Simulation summary

| Compound | Case | Theory | Remark | 0/-1 CTL referenced to the 4H-SiC VBM [eV] |
|---|---|---|---|---|
| H interstitial defect in the vicinity of the nitrided SiO2/4H-SiC{0001} polar-face interface | 4.9 Å into the 4H-SiC from interface 1, the Si face, (0001), of 4H-SiC against nitrided SiO2, bonded to 1 C + 1 Si at charge +1, bonded to 4 Si at charge -1 | DFT (r2SCAN) | one site in one model; a metastable level in HSE06; its depth differs with its charge; the same calculation in HSE06 missed its lab check | 0.84 |